[Boltzmann equation in PET-MAD, on a structure that the potential relaxed and DFT didn't] Al₃SbTe₃ (Amm2, #38), temperature: 300: phonon mean free path at which the normalized cumulative κ_L reaches 0.5 (BTE with an MLFF, T = 300 K) = 49.9 nm, MLIP lattice thermal conductivity in the a direction at 300 K from the phonon BTE = 11.45 W/(m·K), BTE-calculated LTC along the b axis at 300 K using a machine-learning force field (MLFF) = 7.07 W/(m·K), MLIP-based BTE lattice thermal conductivity along c at 300 K = 5.31 W/(m·K)
[Boltzmann equation in PET-MAD, on a structure that the potential relaxed and DFT didn't] Al₄SnSb₂Te (I4̄2m, #121), temperature: 300: phonon mean free path at which the normalized cumulative κ_L reaches 0.5 (BTE with an MLFF, T = 300 K) = 194.0 nm, MLIP lattice thermal conductivity in the a direction at 300 K from the phonon BTE = 30.33 W/(m·K), BTE-calculated LTC along the b axis at 300 K using a machine-learning force field (MLFF) = 30.33 W/(m·K), MLIP-based BTE lattice thermal conductivity along c at 300 K = 28.50 W/(m·K)